pristine Mo(110) compared with an amorphous Si3N4 surface carrying 4.3 NH2 and 4.3 NH groups per nm², initial uptake of MoCl5 after the inhibitor p-toluidine (100 Pa; a layer with a one-molecule gap in each cell wherever it stays), precursor at 10 Pa by transition-state theory on r2SCAN+rVV10 (no better than guessing on published processes) (remark: this method missed its lab check on sticking probabilities; first steps on ideal surfaces, not a film's selectivity; one patch of a glass that a learned potential made; the slab has a lower form; this approach missed its lab check on selectivity; uptake on Mo(110) may be too high; uptake on Si3N4 may be too high) -> log10 of the uptake rate on Mo(110) over that on Si3N4 (250 °C) 0.0, log10 of the uptake rate on Mo(110) over that on Si3N4 (400 °C) 0.1, log10 of the uptake rate on Mo(110) over that on Si3N4 (550 °C) 0.5